Computed values

According to LDA, PuZn2 in Fd-3m has an average DOS within approximately ±0.4 eV of the Fermi level of 1.813 states/eV per atom, a spin polarization P close to the Fermi level of 68.50 % and a largest single-site spin moment (m_max) of 4.941 μ_B. According to HSE, As replacing Ga in Mo2Ga2C in P63/mmc (1 out of 16) has an average DOS within approximately ±0.4 eV of the Fermi level of 0.273 states/eV per atom.